compound, symmetry, case, functional, remark, defect formation enthalpy ΔHf [eV]
tetragonal Zr2NiAl8, P4/mmm, "neutral Al vacancy (site 2 of 3), pure-element reservoirs, 33-atom supercell", AM05, doubtful: it includes the strain energy of another functional's geometry, 1.5
B4PAsSb2, I-42m, "neutral Sb-on-As antisite, 32-atom cell, from the pure elements", MS0, doubtful: it includes the strain energy of another functional's geometry, 0.8
hexagonal Hf4ZnInN2, P-6m2, "neutral In on the Zn site, pure-element reservoirs, 32-atom supercell", HSE, doubtful: it includes the strain energy of another functional's geometry, -0.3
tetragonal Ca3Mg2Ag, P4/mmm, "neutral Mg on the Ag site, pure-element reservoirs, 24-atom supercell", DFT-LDA, doubtful: it includes the strain energy of another functional's geometry, 0.4
tetragonal Ca2ZrPt3Ge4, P-4m2, "neutral Pt vacancy (5-fold site), pure-element reservoirs, 30-atom supercell", r²SCAN, -, 2.0
trigonal Zr4TiNbN6, P3m1, "neutral Zr on the Nb site, pure-element reservoirs, 48-atom supercell", r2SCAN+SOC, doubtful: it includes the strain energy of another functional's geometry, -1.7
monoclinic CdIn4Sb4Se, Cm, "neutral Sb on the In site (site 4 of 4), pure-element reservoirs, 30-atom supercell", GGA-PBEsol, -, 1.5
Zr2TiTe6, -, "neutral Ti-on-Zr antisite in a sheet, 27-atom cell, from the pure elements", PET-OMat-S (machine-learned potential), -, 0.6
monoclinic Sr3Cr2O8, C2, "neutral Sr vacancy (8-fold site), pure-element reservoirs, 26-atom supercell", N12, doubtful: it includes the strain energy of another functional's geometry, 5.1
trigonal Hf2Zr2NbS10, P3m1, "neutral Hf vacancy (site 2 of 2), pure-element reservoirs, 45-atom supercell", r2SCAN+D3(BJ), "doubtful: the cells may differ in a second way, such as a distortion that only some of them made, so their differences needn't come from the stated change", 7.8
Nb8AsP7, P1, "neutral Nb vacancy (site 1 of 5), 32-atom cell, from the pure elements", MACE-MPA-0 (machine-learned potential), -, 2.9
tetragonal Ti2NbMo5, I4/mmm, "neutral Mo vacancy (next to 2 Mo, 2 Nb and 4 Ti), pure-element reservoirs, 32-atom supercell", rVV10, doubtful: it includes the strain energy of another functional's geometry, 2.5
monoclinic NaTlS3, Cm, "neutral Tl vacancy, pure-element reservoirs, 30-atom supercell", SevenNet-l3i5 (machine-learned potential), doubtful: it relaxed to a cell whose proportions differ from the given one's by over 8%, 0.8
orthorhombic Nb4Mn3Fe, Pmmm, "neutral H at an interstitial site, pure-element reservoirs, 32-atom supercell", vdW-DF, doubtful: it includes the strain energy of another functional's geometry, 0.3
tetragonal ordered Ga0.5Al0.5Sb, P-4m2, "neutral Sb vacancy (next to 4 Ga), pure-element reservoirs, 48-atom supercell", r2SCAN+D3(BJ)-ATM+SOC, doubtful: it includes the strain energy of another functional's geometry, 3.5
Y2ZrZn3, P-3m1, "neutral Zr-on-Zn antisite (8-fold site), 36-atom cell, from the pure elements", HSE, doubtful: it includes the strain energy of another functional's geometry, 1.9
rhombohedral Ba2Mg3Ag, R-3m, "neutral Mg vacancy, pure-element reservoirs, 24-atom supercell", GGA-PBEsol, -, 0.8
triclinic CsAg3Br6, P1, "neutral Br vacancy (site 6 of 6), pure-element reservoirs, 30-atom supercell", GGA-PBEsol, -, 0.5
tetragonal YRu2Ga2C, P4/mmm, "neutral Y on the Ru site, pure-element reservoirs, 24-atom supercell", r²SCAN, -, 2.1
cubic NbOsSb, F-43m, "neutral Os vacancy, pure-element reservoirs, 24-atom supercell", MS1, -, 3.4
monoclinic ScAlNb2O8, Cm, "neutral interstitial Nb, pure-element reservoirs, 36-atom supercell", HSE, doubtful: the cell isn't fully relaxed, 2.8
tetragonal ordered YIr2Ge0.5Si1.5, P-4m2, "neutral Ge on the Ir site (site 2 of 3), pure-element reservoirs, 30-atom supercell", r²SCAN, -, 2.6
IrCu3, P63/mmc, "neutral Ir vacancy, 24-atom cell, Cu-rich", r²SCAN, -, 0.9
trigonal ordered Sc0.125In0.125Al0.75N, P3m1, "neutral Sc on the In site, pure-element reservoirs, 64-atom supercell", r²SCAN, -, -4.1